Simulation summary

PET-OMat-S (machine-learned potential) run on ZrScRu (space group No. 47) finished: volume = 19.2 Å³/atom
DFT (PBEsol) run on Ni5Al6 (space group No. 71), (001) biaxial strain, ε = -1% finished: density of states within about 0.4 eV of the Fermi level = 0.401 states/eV per atom, energy relative to the unstrained cell = 2.664 meV/atom, mean in-plane stress, positive in tension = -3.409 GPa
SCAN run on HfTi2PdNi3P4 (space group No. 6), at 8 GPa finished: density of states within about 0.4 eV of the Fermi level = 0.318 states/eV per atom
WC run on BaSn2Te3 (space group No. 164), 17% unlike-species pairs, P3m1 ordering (remark: doubtful: it includes the strain energy of another functional's geometry) finished: energy relative to the P-3m1 order with 33% unlike pairs = -12.07 meV/atom
optB86b-vdW+SOC run on CoAg (space group No. 166), (0001) biaxial strain, ε = +1.6% finished: net magnetic moment = 0.84 μB/atom
DFT (PBEsol) run on Ti2CuAl (space group No. 47), (001) biaxial strain, ε = +1.5% finished: density of states within about 0.2 eV of the Fermi level = 0.848 states/eV per atom, energy relative to the unstrained cell = 4.420 meV/atom, mean in-plane stress, positive in tension = 3.380 GPa
WC run on Sc5Co4Si (space group No. 123) finished: density of states within about 0.2 eV of the Fermi level = 0.438 states/eV per atom, largest spin moment on one atom = 0.620 μB
DFT (r2SCAN) run on CuC2N3 (space group No. 62), (001) biaxial strain, ε = -2% finished: lattice constant a = 15.05 Å, lattice constant b = 3.409 Å, lattice constant c = 6.243 Å, density = 2.687 g/cm³, mean distance to the nearest neighbour = 1.295 Å, shortest distance from Cu to its first shell of neighbours = 1.801 Å